First-principles data

## TaV2B6 (space group P6/mmm), (0001) surface, ending in TaV2 over 6 B and, on the other side, ending in 6 B over TaV2
r²SCAN results
average surface energy of the two slab faces: 3.15 J m-2
average isotropic surface stress (positive = tensile): 2.8 N/m

## phi-Mn3Al10, (10-11) surface, Mn2Al-terminated, with 3 Al beneath and, on the other side, terminated by 3 Al, with 2 Al beneath
r²SCAN results
average surface energy of the two slab faces: 1.47 J m-2
average isotropic surface stress (positive = tensile): 1.0 N/m

## T2-V5SiB2, (101) surface, terminated by half a plane of V, with Si beneath and, on the other side, terminated by half a plane of V, with B, V and V beneath
r²SCAN results
average surface energy of the two slab faces: 3.60 J m-2
average isotropic surface stress (positive = tensile): 2.3 N/m

## ReBe2 (space group P63/mmc), (0001) surface, ending in 3 Be over Re and, on the other side, ending in Re over Be
r²SCAN results
average surface energy of the two slab faces: 2.93 J m-2
average isotropic surface stress (positive = tensile): 1.8 N/m

## SrCa2LaIr (space group P4/mmm), (110) surface, ending in SrLaIr over 2 Ca and, on the other side, ending in 2 Ca over SrLaIr
r²SCAN results
average surface energy of the two slab faces: 0.74 J m-2
average isotropic surface stress (positive = tensile): 0.6 N/m

## PtPb3Bi (space group No. 136), (210) surface, terminated by half a plane of Pb, with Bi, half a plane of Pb, Pt, Pb, Pb, Pb and 2 Pb beneath and, on the other side, Pb-terminated, with 2 Pb, Bi, half a plane of Pb, Bi, Pt, Pt, half a plane of Pb and Bi beneath
r²SCAN+rVV10 results
average surface energy of the two slab faces: 0.54 J m-2
average isotropic surface stress (positive = tensile): 0.9 N/m

## Nb7P4 (space group No. 12), (001) surface, terminated by half a plane of Nb, with NbP beneath and, on the other side, terminated by half a plane of Nb, with Nb and Nb beneath
r²SCAN results
average surface energy of the two slab faces: 2.20 J m-2
average isotropic surface stress (positive = tensile): 1.2 N/m

## Sc5Sn3Si (space group No. 193), (10-11) surface, Sc2Si-terminated, with Sn beneath and, on the other side, Sn-terminated, with Sc beneath
r²SCAN results
average surface energy of the two slab faces: 1.26 J m-2
average isotropic surface stress (positive = tensile): 0.8 N/m

## θ-TaN (space group P-6m2), (10-10) surface, ending in Ta over N and, on the other side, ending in N over Ta
r²SCAN results
average surface energy of the two slab faces: 3.08 J m-2
average isotropic surface stress (positive = tensile): 6.5 N/m

## Y4HfN5 (space group I4), (001) surface, ending in Y4HfN5 over Y4HfN5
r²SCAN results
average surface energy of the two slab faces: 1.18 J m-2
average isotropic surface stress (positive = tensile): 2.4 N/m

## Sc3ZrO (space group Cm), (100) surface, ending in O over Zr and, on the other side, ending in Sc3Zr over O and Sc
r²SCAN results
average surface energy of the two slab faces: 1.46 J m-2
average isotropic surface stress (positive = tensile): 0.1 N/m

## Fe5CoGe6 (space group No. 10), (001) surface, FeGe-terminated, with Ge and 2 Fe beneath and, on the other side, Ge-terminated, with FeCo beneath
r²SCAN results
average surface energy of the two slab faces: 1.30 J m-2
average isotropic surface stress (positive = tensile): 1.1 N/m

## BaRhGe3 (space group No. 107), (001) surface, terminated by half a plane of Ba, with Ge beneath and, on the other side, terminated by half a plane of Ba, with Rh beneath
r²SCAN results
average surface energy of the two slab faces: 1.00 J m-2
average isotropic surface stress (positive = tensile): 1.0 N/m

## Ba5ZrN4F2 (space group No. 38), (100) surface, Ba2N-terminated, with ZrN2 beneath and, on the other side, BaF2-terminated, with Ba2N beneath
r²SCAN results
remark: The ionisation energy lies outside the usual range, so it may be wrong
average surface energy of the two slab faces: 0.52 J m-2
onset of empty surface states below the bulk CB edge: 0.64 eV
average isotropic surface stress (positive = tensile): 0.6 N/m

## Sc4SbTe3 (space group No. 139), (101) surface, ScTe-terminated, with ScTe and ScSb beneath and, on the other side, ScTe-terminated, with ScSb beneath
r²SCAN+rVV10 results
average surface energy of the two slab faces: 0.78 J m-2
average isotropic surface stress (positive = tensile): 1.0 N/m

## Ag4HgGe2S7 (space group No. 9), (31-2) surface, Ag4HgGe2S7-terminated, with Ag beneath and, on the other side, S-terminated, with Ag2HgS2 beneath
r²SCAN results
average surface energy of the two slab faces: 0.40 J m-2
average isotropic surface stress (positive = tensile): 0.2 N/m